Simulation summary

1. wurtzite AlN (space group P63mc), Sc on Al's site next to Y on Al's site, charge -1, spin 1/2, about C1 symmetry, nucleus: Al with 4 N at 1.85 to 1.90 Å, 3.16 Å from the atom with the most spin: PBEsol on HSE06 geometries ²⁷Al quadrupolar coupling constant -2.62 MHz, atomic spin population (Voronoi partitioning) 0.007 electrons